Q: What does PBEsol give for CoPtPdNi5 [P4/mmm] ([110] axis strained uniaxially by -0.5%)?
A: The average transverse strain is 0.168 %.

Q: What does r2SCAN give for Cs2MoI3Br3 [P-3m1] (biaxial ε∥ = +2%, (0001) plane)?
A: The strain perpendicular to the (0001) plane is -0.704 %.

Task: estimate the MACE-MPA-0 (machine-learned potential) result for CaMg2Hf9N3 [P-3m1].
Answer: atomic volume 18.2 Å3/atom

Task: estimate the PBEsol result for MgIn2Se4 [P-42m].
Answer: E_f -0.71 eV per atom

Q: What does PBEsol give for Bi2Al3P3S3 [Pmm2] (at the lattice parameters of In2Al3P3S3)?
A: The theoretical band-gap energy is 0.00 eV.

Q: What does MACE-MPA-0 (machine-learned potential) give for YSc2S3 [P-3m1] (remark: without LO-TO splitting)?
A: The highest optical phonon frequency at Γ is 277 cm-1.

Q: What does HSE06 give for TiTaCo5Pt [Pmm2]?
A: The density of states within about 0.2 eV of the Fermi energy is 0.336 states/eV per atom, the VRH shear modulus G is 161.5 GPa, the aggregate Young's modulus Y (VRH) is 402.3 GPa, the polycrystalline Poisson's ratio ν (Hill average) is 0.246, the polycrystalline P-wave velocity is 6.193 km s⁻¹ and the polycrystalline transverse sound velocity is 3.596 km s⁻¹.

Task: estimate the rev-vdW-DF2 result for Mg2Hg2S3Te [Pmmm].
Answer: density of states within about 0.2 eV of the Fermi energy 0.203 states/eV per atom

Task: estimate the HSE06 result for PbSrBiSbO6 [F-43m].
Answer: theoretical band-gap energy 2.22 eV

Task: estimate the EAM (force field) result for Ti5Mo6Cu [Immm].
Answer: frequency of the lowest Γ-point optical mode (negative values denote imaginary frequencies) 113.9 cm-1

Task: estimate the MVS result for Mn2SnSe4 [I-42m] (at the lattice parameters of Mn2GeSe4).
Answer: theoretical Eg (direct) 1.668 eV

Q: What does WC give for MnCoCdSi [P4mm] (biaxial ε∥ = +3.6%, (100) plane)?
A: The density of states within about 0.2 eV of the Fermi energy is 0.435 states/eV per atom, the Fermi velocity averaged over the Fermi surface is 3.913 10⁵ m/s, the spin polarization near the Fermi level is -8.71 % and the highest spin magnetic moment among all atomic sites is 2.599 Bohr magnetons.